Task: estimate the r2SCAN+D4 result for Sb8Te3 [No. 166] (remark: only rough, in a semimetal).
Answer: middle principal plasma frequency normalised by the highest 1

Q: What does r²SCAN give for HoMnAl [Imma]?
A: The middle principal plasma frequency normalised by the highest is 0.95, the flat-surface solar absorptance is 42 %, the daylight transmittance at a film thickness of 200 nm is 0.00 %, the plasmonic quality factor −ε1/ε2 at 555 nm is 0.25, the reflectance (555 nm) is 52 % and the polarization-dependent reflectance difference (555 nm) is 8 points.